- extra H atom at an interstitial site near the amorphous HfO2/amorphous InGa3Zn2O8 interface, amorphous InGa3Zn2O8 layer, 0.2 Å away from interface 1, bonded to 1 oxygen when the charge is +1, and to 1 hafnium and 1 zinc when it is -1: r²SCAN (remark: one site in one model; shallow levels aren't counted) stable charge across the gap of amorphous InGa3Zn2O8 1 e